{"compound": "SiH₄ on the 0.25 ML fcc-O (2×2) precovered Ir(111) surface", "system": "molecular adsorbate, areal density 0.98 nm⁻²", "method": "vdW-DF2", "remark": "at best metastable, as a reacted form is lower in r2SCAN+rVV10", "shortest adsorbate–surface H–Ir distance [Å]": 1.89}
{"compound": "aqueous equilibrium [CeF4(H2O)2]⁻ + F⁻ ⇌ [CeF5]²⁻ + 2 H2O", "method": "PBE0-D3(BJ)/SMD//B3LYP-D4 with no outer waters", "remark": "the same calculation in ωB97M-V/SMD missed its lab check; the method's mean absolute error on like measurements is 8.8 log units", "log₁₀ K_bind (25 °C)": 10.1}
{"compound": "gas-phase dissociative ionization e⁻ + MoPhF5 → MoF5⁺ + Ph + 2 e⁻", "method": "PBE0-D3(BJ)//ωB97X-D3(BJ)", "remark": "not checked against measurements", "thermodynamic energy threshold E_thr at 0 K [eV]": 11.47}
{"compound": "otherwise H-terminated 4H-SiC(0001) with bilayer steps", "system": "reaction F* + H* → HF(g) (recombinative desorption) at two neighbouring atoms of a step's edge (C-F and C-H), A = 2.62 nm² per surface cell", "method": "rev-vdW-DF2//r2SCAN+rVV10", "remark": "not checked against measurements; other bonds change too; the surface rearranged as it relaxed", "energy change of reaction, final state = separated products [eV]": 2.73}
{"compound": "ruthenium monoaluminide (RuAl)", "space_group": "#221", "system": "freestanding 0.57-nm-diameter nanowire oriented along the [110] direction, wire stoichiometry Al₄Ru₄, 8 atoms in the 1D unit cell", "method": "RPBE on rescaled r2SCAN geometries", "remark": "this method missed its lab check on elements' work functions", "WF [eV]": 4.11}
{"compound": "reaction NiCp(NO)(g) + 2 Al(CH3)3(g) → NiAl(s) + Al(CH3)2Cp(g) + HCN(g) + CO(g) + 3/2 H2(g) + 2 CH4(g)", "method": "rev-vdW-DF2", "remark": "this method missed its lab check, putting depositions too far uphill", "ΔE_rxn (electronic) [eV]": -1.52, "free energy of reaction, ΔG_r, at 200 °C and a partial pressure of 1 bar for each gas [eV]": -3.69, "free energy of reaction, ΔG_r, at 300 °C and a partial pressure of 1 bar for each gas [eV]": -4.07, "free energy of reaction, ΔG_r, at 400 °C and a partial pressure of 1 bar for each gas [eV]": -4.46}
{"compound": "Mo(110) with adsorbed NO and no other surface species or termination layer", "system": "molecular adsorbate, areal density 0.89 nm⁻²", "method": "r2SCAN+rVV10", "slab deformation energy [eV]": 0.24, "distortion energy of the adsorbate, E_dist,ads [eV]": 2.49, "adsorbate-slab interaction energy, excluding deformation energies [eV]": -6.69, "non-local van der Waals contribution to the adsorption energy [eV]": -0.20, "adsorption-induced change in zero-point energy [eV]": 0.03, "top harmonic vibrational wavenumber of the adsorbate [cm^-1]": 729}
{"compound": "Si(111) with one H on each top Si atom", "system": "etch step (*Si)3SiCl + HCl(g) → (*Si)2SiCl2 + *SiH (HCl breaking the Si-Si back bond), surface area of 1.15 nm² per cell", "method": "transition-state theory on HSE06-D3(BJ)//r2SCAN+rVV10", "remark": "r2SCAN+rVV10 missed its lab check on barriers; a higher saddle may lie on the way; a lower path may exist; other bonds change too", "log10 of the rate per vacant site in s⁻¹ for barrier crossing from the gas phase, 1 Torr and 25 °C": -29.2, "log10 of the rate per vacant site in s⁻¹ for barrier crossing from the gas phase, 1 Torr and 250 °C": -15.4, "log10 of the rate per vacant site in s⁻¹ for barrier crossing from the gas phase, 1 Torr and 600 °C": -7.9, "log10(k/s⁻¹) from the adsorbed state at 25 °C": -23.3, "log10(k/s⁻¹) from the adsorbed state at 250 °C": -8.3}
{"compound": "short-circuited Ni(111)/ZrO₂(111)/Ni(111) capacitor with the film in the ferroelectric Pca2_1 phase", "system": "single-domain slab with 6 cation planes, fcc nickel strained to fit it, atomically abrupt interfaces, polarization measured from the cubic fluorite structure", "method": "r2SCAN+rVV10", "remark": "not checked against measurements", "principal strain ε_min of the electrode constrained to the film lattice (negative if compressive) [%]": -2.6, "first principal strain ε_1 of the electrode lattice-matched to the film (tension positive) [%]": 0.0}
{"compound": "CaAuAl", "space_group": "#62", "system": "after r2SCAN structural relaxation, unit cell with b < a < c", "method": "LAK + Boltzmann transport with a constant relaxation time", "remark": "the same calculation in r2SCAN missed its lab check on Hall coefficients for a constant mean free path", "low-field ordinary Hall constant at 295 K for a field applied along the a direction (positive if hole-like) [×10⁻¹⁰ m³/C]": 3.06, "ordinary R_H (B ∥ b, B → 0, 295 K) [×10⁻¹⁰ m³/C]": -1.34, "normal Hall coefficient at 295 K in a weak magnetic field parallel to c (negative for n-type conduction) [×10⁻¹⁰ m³/C]": 2.63, "ordinary Hall effect (OHE) coefficient averaged over orientations at 295 K (weak field, negative for electrons) [×10⁻¹⁰ m³/C]": 1.45}
{"compound": "polar orthorhombic HfO₂ (space group Pca2_1) with 3.12% of the cations replaced by In and 3.12% by Nb", "system": "zero stress, single Hf₃₀InNbO₆₄ SQS, single domain, axis 1 ∥ long axis, axis 3 ∥ P (fluorite reference)", "method": "hybrid DFT (HSE06)", "remark": "not checked against measurements", "33 component of the piezoelectric stress tensor e [C m⁻²]": -1.34, "31 component of the piezoelectric stress tensor e [C m⁻²]": -2.13, "32 component of the piezoelectric stress tensor e [C m⁻²]": -1.47, "15 component of the piezoelectric stress tensor e [C m⁻²]": -0.35, "24 component of the piezoelectric stress tensor e [C m⁻²]": 0.55}
{"compound": "YF3(010)", "system": "reaction YH2* + F* → Y vacancy + YH2F(g) at a top Y atom (originally bonded to 8 F), 1.66 nm² cell", "method": "rev-vdW-DF2//r2SCAN+rVV10", "remark": "not checked against measurements", "E_des(etch product) [eV]": 5.82}